GGA-PBEsol predicts that a (110) film of LaAu2 (about 8 Å thick, with Zn for the outermost Au) has a mean nearest-neighbour distance of 2.783 Å, a separation of the outermost nuclei along the surface normal of 6.702 Å and a nearest-neighbour separation between a substitutional atom and the host film of 2.590 Å.

LDA predicts that a neutral In vacancy (site 2 of 2) in In2Ga2AlN5 [R3m] (40-atom cell) (remark: doubtful: the moment doesn't fit the electron count, so bands are partly filled on this k-mesh) has a net spin magnetization integrated over the cell of 0.713 Bohr magnetons and a maximum site-projected spin moment of 0.081 Bohr magnetons.

LDA predicts that Si4Ge3C [P3m1, no. 156] (remark: doubtful: the cell and its end members may not have kept one structure) has a SiC–SiGe mixing energy (P63mc endmembers as reference) of 331.8 meV per atom.

MACE-MPA-0 (machine-learned potential) gives Au2Cu2In3Sn [P3m1, no. 156] (remark: doubtful: the cell and its end members may not have kept one structure) an AuCuSn2–AuCuIn2 mixing energy (P-3m1 endmembers as reference) of -0.606 meV per atom.

GGA-PBEsol predicts that a (0001) film of Ag (about 12 Å thick, with Au for the outermost Ag) has a workfunction of 5.12 eV.

r²SCAN gives VNbC2(11-20) [P-6m2, no. 187] (slab thickness = 9.1 Å) a theoretical band gap of 0.00 eV.

GGA-PBE predicts that HfTaC2(11-20) [R-3m, no. 166] (slab thickness = 6.4 Å) has a density of electronic states g(E) within roughly 0.2 eV on either side of the Fermi level of 0.418 states/eV per atom.

r²SCAN predicts that a Bi atom occupying a S lattice site (BiS) (site 1 of 2) in ordered HgS0.5Se0.5 [P3m1, no. 156] (site fraction 1/8) has a substitution energy E_sub of 1.67 eV.